DFT results

Pb5S2Se3 (space group Immm), (001) surface, 10.6 Å film / HSEsol / calculated band gap 0.35 eV
tetragonal YRh<sub>2</sub>Zn<sub>4</sub> (space group P4<sub>2</sub>/mnm) / SOGGA / calculated band gap 0.00 eV
monoclinic Li<sub>4</sub>CaBi<sub>2</sub> (space group C2/m) / vdW-DF3-opt2 / calculated band gap 0.56 eV
SbVS4 (space group C2/m) / HSE03 / calculated band gap 0.00 eV